Relaxed structures from a DFT study of these cases:
- a Ge dangling bond (backed by three Ge) with added H near the interface of GeO2 on Ge(001)
- a Ge dangling bond (backed by three Ge) near the interface of GeO2 on Ge(001)

They can include metastable forms and reference structures, such as a clean host or a free molecule. Learned potentials proposed many of the starting structures, and made any amorphous part.

A periodic cell (Ge124H6O63, charge -2), relaxed in r2SCAN:
193
Lattice="11.3532 0 0 0 11.3532 0 0.4811 -0.3806 28.5721" pbc="T T T"
O 4.998 4.792 0.138
H 4.375 9.273 0.097
O 5.738 0.53 0.567
O 3.154 2.796 0.838
O 8.575 8.179 0.786
H 11.122 5.354 0.994
Ge 2.015 7.401 1.24
Ge 7.169 1.324 1.306
Ge 9.769 9.41 1.329
Ge 1.978 1.611 1.485
Ge 10.16 4.297 1.532
Ge 3.848 9.119 1.513
Ge 4.259 4.003 1.551
Ge 7.449 7.08 1.693
Ge 8.601 11.158 2.633
Ge 0.207 8.348 2.671
Ge 3.089 11.146 2.715
Ge 0.177 2.713 2.775
Ge 5.908 2.756 2.848
Ge 2.916 5.617 2.763
Ge 5.738 8.342 2.87
Ge 8.749 5.557 3.036
Ge 10.063 1.218 4.101
Ge 4.485 1.229 4.188
Ge 1.549 4.163 4.215
Ge 7.196 9.833 4.182
Ge 1.534 9.852 4.152
Ge 7.261 4.133 4.332
Ge 4.399 6.877 4.285
Ge 10.22 7.013 4.284
Ge 3.037 2.713 5.548
Ge 8.726 2.667 5.609
Ge 2.976 8.405 5.584
Ge 8.693 8.445 5.577
Ge 0.134 11.237 5.596
Ge 5.829 5.528 5.723
Ge 0.215 5.564 5.706
Ge 5.875 11.24 5.673
Ge 1.581 1.318 6.987
Ge 7.284 7.012 7.027
Ge 4.417 9.805 7.029
Ge 7.304 1.297 7.078
Ge 4.404 4.089 7.088
Ge 10.116 4.12 7.051
Ge 1.623 6.994 7.092
Ge 10.083 9.83 7.057
Ge 3.004 -0.092 8.406
Ge 8.699 5.587 8.422
Ge 8.713 -0.098 8.507
Ge 0.212 2.731 8.456
Ge 5.878 2.718 8.475
Ge 3.045 5.577 8.498
Ge 0.18 8.419 8.461
Ge 5.867 8.413 8.456
Ge 4.423 1.3 9.859
Ge 10.156 1.325 9.906
Ge 1.606 4.151 9.909
Ge 7.291 4.186 9.854
Ge 4.473 6.996 9.909
Ge 10.109 6.984 9.876
Ge 1.62 9.84 9.853
Ge 7.264 9.836 9.908
Ge 0.24 -0.108 11.293
Ge 5.816 -0.096 11.299
Ge 3.058 2.735 11.312
Ge 8.751 2.82 11.257
Ge 5.888 5.566 11.309
Ge 11.541 5.593 11.299
Ge 8.703 8.412 11.307
Ge 3.065 8.47 11.284
Ge 7.243 1.423 12.582
Ge 1.669 1.278 12.739
Ge 1.627 7.037 12.663
Ge 7.275 6.992 12.739
Ge 10.168 9.826 12.699
Ge 4.461 4.17 12.753
Ge 10.143 4.187 12.765
Ge 4.419 9.864 12.8
Ge 8.673 0 13.887
Ge 0.27 2.722 14.096
Ge 3.012 5.633 14.097
Ge 5.903 2.754 14.157
Ge 8.731 5.644 14.179
Ge 0.273 8.417 14.152
Ge 5.835 8.402 14.159
Ge 3.05 -0.069 14.303
Ge 7.367 9.895 15.32
Ge 10.111 1.279 15.374
Ge 1.677 4.152 15.515
Ge 7.306 4.205 15.578
Ge 10.222 6.997 15.604
Ge 4.322 7.05 15.629
Ge 4.576 1.31 15.688
Ge 1.598 9.82 15.744
Ge 9.214 8.991 16.59
Ge 8.993 2.913 16.782
Ge 10.932 10.814 16.753
Ge 6.078 -0.201 16.913
Ge 3.401 3.097 16.941
Ge 11.402 5.289 16.917
Ge 5.691 5.499 16.9
Ge 2.987 8.427 17.277
O 10.166 4.093 17.355
O 4.531 4.327 17.591
H 6.955 0.607 17.865
O 6.463 6.452 18.204
O 8.42 8.888 18.198
O 8.474 2.163 18.32
H 0.628 5.636 18.27
O 10.83 0.227 18.379
O 2.573 2.505 18.404
Ge 4.738 9.74 18.381
O 2.13 7.463 18.591
O 3.973 11.095 19.246
O 10.696 7.542 19.317
O 6.725 3.882 19.558
Ge 9.219 8.443 19.679
O 5.53 8.762 19.655
O 1.131 9.779 19.676
Ge 8.236 3.002 19.818
Ge 6.396 7.248 19.759
Ge 0.978 8.04 19.786
Ge 11.102 10.831 19.92
Ge 2.624 2.983 20.076
O 9.617 3.991 20.183
O 3.835 4.211 20.348
O 1.122 3.758 20.479
O 7.991 7.508 20.477
O 9.749 9.88 20.54
Ge 5.514 4.425 20.721
Ge 3.967 0.225 20.908
O 5.686 6.149 20.945
O 11.528 0.753 20.994
O 2.889 1.58 21.079
O 8.027 1.894 21.156
Ge 10.949 3.894 21.304
O 5.595 0.678 21.36
O 1.228 7.632 21.468
O 3.469 10.225 21.884
O 10.857 5.459 22.021
Ge 6.56 1.914 22.116
O 5.888 3.532 22.183
O 10.679 2.761 22.6
O 5.664 8.431 22.567
Ge 11.245 1.111 22.679
Ge 0.404 6.74 22.746
Ge 4.38 9.487 23.174
O 10.062 0.002 23.262
O 3.401 2.865 23.637
O 7.688 6.428 23.633
O 10.433 7.56 23.598
O 1.311 0.986 23.691
Ge 6.094 7.166 23.732
O 6.935 1.536 23.76
O 1.7 6.201 23.786
O 4.66 6.117 23.878
H 3.927 3.564 24.044
O 3.195 8.586 24.087
O 4.969 10.817 24.146
Ge 3.163 6.88 24.496
Ge 6.507 0.093 24.644
Ge 2.099 2.246 24.619
Ge 9.21 6.705 24.561
O 7.874 10.358 24.555
Ge 9.46 -0.27 24.893
O 0.945 3.524 24.866
O 9.974 5.187 24.987
O 5.999 8.181 25.169
O 10.351 9.778 25.599
H 9.404 0.991 25.728
Ge 11.143 4.273 25.931
O 8.699 7.568 26.007
O 2.803 1.558 26.061
O 3.052 6.548 26.2
O 6.373 0.647 26.294
O 1.595 10.312 26.372
Ge 7.063 7.965 26.529
O 0.513 7.74 26.648
O 10.289 2.963 26.735
Ge 11.51 9.428 26.833
Ge 2.624 0.159 27.086
O 0.699 5.113 27.159
O 6.362 6.583 27.315
Ge 1.678 6.59 27.353
O 4.149 10.702 27.399
O 6.909 9.441 27.454
O 8.094 4.344 27.649
Ge 5.888 10.889 27.551
Ge 9.317 3.192 28.203
O 10.886 9.801 28.424
O 1.78 0.616 28.54
O 8.54 1.625 28.492
Ge 6.933 5.388 28.478

A periodic cell (Ge124H6O63, charge -1, net moment 1 μB), relaxed in r2SCAN:
193
Lattice="11.3532 0 0 0 11.3532 0 0.4811 -0.3806 28.5721" pbc="T T T"
O 5.003 4.814 0.122
H 4.369 9.273 0.081
O 5.768 0.553 0.58
O 3.159 2.813 0.827
O 8.574 8.204 0.788
H 11.132 5.394 1.007
Ge 7.194 1.349 1.314
Ge 2.024 7.419 1.261
Ge 9.762 9.445 1.317
Ge 1.977 1.631 1.465
Ge 4.271 4.016 1.53
Ge 10.172 4.33 1.535
Ge 3.858 9.143 1.501
Ge 7.451 7.096 1.681
Ge 8.603 11.175 2.645
Ge 0.202 8.376 2.659
Ge 3.077 11.164 2.71
Ge 0.181 2.733 2.767
Ge 5.914 2.776 2.841
Ge 2.931 5.626 2.754
Ge 5.738 8.35 2.867
Ge 8.748 5.579 3.035
Ge 10.07 1.241 4.096
Ge 1.531 9.867 4.148
Ge 4.491 1.244 4.174
Ge 1.554 4.181 4.206
Ge 7.194 9.847 4.18
Ge 7.263 4.152 4.327
Ge 4.399 6.892 4.281
Ge 10.223 7.034 4.275
Ge 3.033 2.721 5.542
Ge 8.72 2.679 5.606
Ge 2.97 8.414 5.582
Ge 8.689 8.453 5.575
Ge 0.127 11.247 5.593
Ge 5.823 5.538 5.72
Ge 0.212 5.577 5.696
Ge 5.867 11.25 5.668
Ge 1.579 1.326 6.977
Ge 10.113 4.13 7.041
Ge 7.281 7.021 7.019
Ge 4.412 9.814 7.023
Ge 7.299 1.304 7.071
Ge 4.404 4.096 7.08
Ge 1.619 7 7.085
Ge 10.08 9.839 7.053
Ge 2.994 -0.092 8.402
Ge 0.201 2.733 8.448
Ge 8.687 5.585 8.417
Ge 5.857 8.416 8.45
Ge 8.7 -0.098 8.503
Ge 5.867 2.716 8.472
Ge 3.032 5.572 8.492
Ge 0.166 8.415 8.457
Ge 7.281 4.182 9.848
Ge 1.608 9.838 9.845
Ge 4.411 1.299 9.854
Ge 10.146 1.324 9.895
Ge 1.596 4.146 9.902
Ge 4.466 6.993 9.897
Ge 10.094 6.982 9.869
Ge 7.255 9.834 9.903
Ge 0.223 -0.117 11.285
Ge 5.798 -0.106 11.293
Ge 3.041 2.727 11.309
Ge 8.731 2.805 11.253
Ge 5.873 5.559 11.304
Ge 11.52 5.58 11.291
Ge 8.686 8.402 11.303
Ge 3.046 8.455 11.274
Ge 7.226 1.409 12.578
Ge 1.651 1.267 12.73
Ge 4.446 4.162 12.745
Ge 1.611 7.023 12.65
Ge 7.259 6.982 12.734
Ge 10.152 9.819 12.69
Ge 10.126 4.174 12.756
Ge 4.404 9.85 12.788
Ge 8.652 -0.018 13.886
Ge 0.245 2.702 14.091
Ge 2.991 5.618 14.091
Ge 0.255 8.401 14.14
Ge 5.881 2.738 14.152
Ge 8.708 5.623 14.171
Ge 5.811 8.384 14.156
Ge 3.024 -0.093 14.291
Ge 7.346 9.877 15.317
Ge 10.089 1.26 15.373
Ge 1.656 4.134 15.503
Ge 7.287 4.185 15.574
Ge 4.299 7.033 15.625
Ge 10.206 6.978 15.584
Ge 4.553 1.286 15.671
Ge 1.581 9.795 15.738
Ge 9.194 8.964 16.582
Ge 10.912 10.786 16.737
Ge 8.974 2.894 16.785
Ge 6.058 -0.214 16.907
Ge 3.371 3.064 16.929
Ge 11.383 5.274 16.905
Ge 5.667 5.477 16.893
O 10.141 4.086 17.34
Ge 2.974 8.411 17.284
O 4.512 4.289 17.561
H 6.941 0.615 17.837
O 6.426 6.446 18.189
O 8.418 8.851 18.192
O 8.472 2.158 18.329
H 0.615 5.635 18.25
O 10.813 0.189 18.362
O 2.55 2.483 18.395
Ge 4.728 9.73 18.385
O 2.121 7.448 18.595
O 3.97 11.09 19.243
O 10.696 7.516 19.333
O 6.733 3.892 19.558
Ge 9.213 8.414 19.68
O 5.527 8.754 19.651
O 1.122 9.762 19.682
Ge 8.244 3.013 19.823
Ge 6.38 7.231 19.754
Ge 0.976 8.023 19.801
Ge 11.087 10.81 19.914
Ge 2.616 2.968 20.067
O 9.623 4.008 20.183
O 3.841 4.183 20.326
O 1.12 3.76 20.462
O 7.98 7.478 20.466
O 9.734 9.86 20.532
Ge 5.512 4.414 20.721
Ge 3.972 0.226 20.905
O 5.66 6.141 20.938
O 11.504 0.746 20.976
O 2.869 1.562 21.069
O 8.039 1.905 21.16
O 5.599 0.696 21.342
Ge 10.957 3.899 21.303
O 1.249 7.613 21.479
O 3.494 10.221 21.882
Ge 6.571 1.915 22.116
O 10.882 5.448 22.056
O 5.89 3.531 22.187
O 10.689 2.76 22.594
O 5.687 8.422 22.578
Ge 11.231 1.104 22.662
Ge 0.425 6.738 22.768
O 10.038 0.007 23.249
Ge 4.409 9.493 23.173
O 3.401 2.829 23.619
O 10.451 7.565 23.61
O 1.286 0.968 23.692
O 7.707 6.43 23.681
O 6.966 1.529 23.753
O 1.712 6.228 23.839
Ge 6.115 7.177 23.765
O 4.676 6.134 23.93
H 3.923 3.534 24.02
O 3.216 8.61 24.093
O 5.002 10.825 24.141
Ge 3.183 6.915 24.527
Ge 6.539 0.095 24.65
Ge 2.096 2.224 24.604
Ge 9.238 6.723 24.592
O 7.902 10.352 24.603
Ge 9.496 -0.274 24.896
O 0.969 3.526 24.871
O 10.02 5.223 25.053
O 6.023 8.217 25.184
O 10.445 9.784 25.555
H 9.461 0.977 25.748
O 2.796 1.52 26.041
Ge 11.201 4.289 25.957
O 8.731 7.613 26.026
O 3.073 6.646 26.247
O 6.396 0.665 26.296
O 1.671 10.21 26.448
Ge 7.09 7.997 26.539
O 10.339 2.986 26.765
O 0.461 7.717 26.794
Ge 11.516 9.429 26.862
Ge 2.643 0.142 27.091
O 0.802 5.094 27.184
O 6.388 6.599 27.301
Ge 1.709 6.607 27.393
O 4.182 10.734 27.441
O 6.923 9.455 27.491
Ge 5.92 10.916 27.559
O 8.109 4.349 27.652
Ge 9.341 3.211 28.209
O 10.823 9.868 28.41
O 1.78 0.629 28.527
O 8.576 1.64 28.506
Ge 6.945 5.401 28.462
